Computed values

## NbC (space group Fm-3m, #225), under uniaxial tension along [100], all other stress components relaxed
r²SCAN results
length of the most stretched Nb–C bond at 0% tensile strain: 2.241 Å
length of the most stretched Nb–C bond at 1% tensile strain: 2.263 Å
length of the most stretched Nb–C bond at 2.5% tensile strain: 2.297 Å
length of the most stretched Nb–C bond at 5% tensile strain: 2.353 Å